In2CS (R-3m)
functional: PET-MAD-S 1.6 (machine-learned potential)
lowest Γ-point phonon frequency excluding acoustic modes (imaginary reported as negative): 74.80 1/cm

InN (F-43m), -4.5% biaxial strain in the (001) plane, other dimensions held
functional: DFT (PBE)
lowest Γ-point phonon frequency excluding acoustic modes (imaginary reported as negative): 488.6 1/cm

NaSc2AgO4 (C2/m)
functional: SevenNet-0 (machine-learned potential)
lowest Γ-point phonon frequency excluding acoustic modes (imaginary reported as negative): 61.19 1/cm

SrTiO3 (R3m), on the lattice of BaTiO3
functional: DFT (PBE)
lowest Γ-point phonon frequency excluding acoustic modes (imaginary reported as negative): 88.47 1/cm
average high-frequency dielectric constant: 5.148
direction-averaged n(0): 2.269
Δn (ne − no): -0.174
experiment: unstrained SrTiO3 (Pm-3m): refractive index = 2.49 (average index); unstrained SrTiO3 (perovskite, Pm-3m): electronic permittivity = 5.2; unstrained SrTiO3 (phase not stated): size of the birefringence = 0.001 (single crystal, 99% 18O-substituted, ferroelectric, approximate low-temperature maximum, zero field, rotating analyzer)

Si3Ge2Sn (P3m1), +3.6% biaxial strain in the (0001) plane, other dimensions held
functional: GFN1-xTB (tight binding)
lowest Γ-point phonon frequency excluding acoustic modes (imaginary reported as negative): 46.18 1/cm

Ta2ZnSi (Pmmm), lattice parameters set to Ta2ZnGe values
functional: DFT (PBE)
lowest Γ-point phonon frequency excluding acoustic modes (imaginary reported as negative): -53.62 1/cm

SrBeS4 (P21/c)
functional: PET-MAD-S 1.6 (machine-learned potential)
remark: doubtful: it relaxed to a cell whose proportions differ from the given one's by over 8%
lowest Γ-point phonon frequency excluding acoustic modes (imaginary reported as negative): -57.77 1/cm

cubic SrHfO3, uniaxially strained by +1.6% along [110]
functional: DFT (PBE)
lowest Γ-point phonon frequency excluding acoustic modes (imaginary reported as negative): -49.22 1/cm
average high-frequency dielectric constant: 4.365
direction-averaged n(0): 2.089

ordered Ge0.5Si0.5O2 (Cmmm), under biaxial strain of -2% in the (001) plane
functional: DFT (PBEsol)
lowest Γ-point phonon frequency excluding acoustic modes (imaginary reported as negative): 164.9 1/cm

NbSe2, sheet
functional: DFT (r2SCAN)
lowest Γ-point phonon frequency excluding acoustic modes (imaginary reported as negative): 129.3 1/cm

calcite-type AlBO3 (R-3c)
functional: CHGNet 0.3.0 (machine-learned potential)
lowest Γ-point phonon frequency excluding acoustic modes (imaginary reported as negative): 251.7 1/cm

layered hexagonal AlN
functional: DFT (PBEsol)
lowest Γ-point phonon frequency excluding acoustic modes (imaginary reported as negative): 271.0 1/cm
average high-frequency dielectric constant: 4.666
direction-averaged n(0): 2.160
Δn (ne − no): 0.101
experiment: AlN (P63mc): electronic permittivity = 4.6; AlN (wurtzite, P63mc): refractive index = 2.15 (300 K, infrared)